Compound, Space group, Method, Remark, Result
ZnInGa5, P4/mmm, r2SCAN meta-GGA, -, volume per atom 19.2 Å^3/atom
Cs3RbCu2P2, Pm, r2SCAN+rVV10, -, electron effective mass at 13° from the normal to the ab plane 0.35 m_e; electron effective mass me* along the b direction 0.37 m_e; effective electron mass at 13° to the a direction 0.53 m_e
NaCa2LaS4, P2/m, r2SCAN shifted to the HSE06 gap, -, zero-frequency electronic refractive index 2.20; electronic part of the relative permittivity (εel) 4.82; real part of the complex refractive index at 589 nm 2.30; optical birefringence (λ → ∞) 0.070; double refraction for 589 nm light 0.083; absorption threshold for vertical transitions at α = 1 μm⁻¹ 3.50 eV
Sn4As3Se, C2/m, r2SCAN+rVV10, -, imaginary part of the interband dielectric function at 0.5 eV 72; imaginary part of the interband dielectric function at 0.75 eV 24; imaginary part of the interband dielectric function at 1 eV 6.8; imaginary part of the interband dielectric function at 1.25 eV 4.5; imaginary part of the interband dielectric function at 1.5 eV 12; imaginary part of the interband dielectric function at 2 eV 46
Ho2Te3 (diholmium tritelluride), Fddd, HSE06 hybrid DFT, 4f levels left out, theoretical E_gap 1.07 eV
BaGeF6 (barium fluorogermanate), R-3, r2SCAN meta-GGA, -, elastic constant C11 82.1 GPa; elastic constant C12 18.7 GPa; elastic constant C13 21.0 GPa; elastic constant C33 125 GPa; elastic constant C44 19.5 GPa; elastic constant C14 1.6 GPa
Li2SiO3 (dilithium metasilicate), Cmc21, r2SCAN meta-GGA, -, average electron effective mass 0.57 m_e
SrPd5P3, Cmcm, r2SCAN meta-GGA, -, real part of the dielectric function at 633 nm -1.7; imaginary part of the dielectric function at 633 nm 18
Dy2Te4SO14, P-1, r2SCAN shifted to the HSE06 gap, -, zero-frequency electronic refractive index 1.96; electronic part of the relative permittivity (εel) 3.86; real part of the complex refractive index at 589 nm 2.01; optical birefringence (λ → ∞) 0.106; double refraction for 589 nm light 0.117; reciprocal dispersive power 32
LaCuAgSn2, I-4m2, r2SCAN meta-GGA, -, reflectance (λ = 450 nm) 51 %; reflectance (λ = 550 nm) 51 %; reflectance (λ = 633 nm) 51 %; reflectance (λ = 650 nm) 50 %
TiNi12Zn3, P4/mmm, r2SCAN meta-GGA, -, magnetization M 0.28 Bohr magnetons per atom
Tl2BeGeTe4, I-42m, r2SCAN+rVV10, -, distance between the nearest beryllium and tellurium atoms 2.50 Å; distance between the nearest germanium and tellurium atoms 2.60 Å; NN Tl–Tl separation 3.31 Å